| Crystal | Symmetry | Case | Method | Density of states within about 0.2 eV of the Fermi energy [states/eV per atom] | Degree of spin polarisation around E_F [%] | Highest spin moment of any atom [Bohr magnetons] |
|---|---|---|---|---|---|---|
| Ti4Ir2Co | R-3m | (0001) face, film 13.8 angstroms in thickness | DFT (PBEsol) | 0.813 | 29.67 | 0.720 |